According to HSE06, Sc2S (space group P63mc) has a density of states within about 0.2 eV of the Fermi level of 0.670 states/eV per atom.

At the HSE06 level, C2Hf5P2Zr (space group Amm2) (ε_biax = +1.5% in the (100) plane) shows a volume of 16.3 Å³ per atom.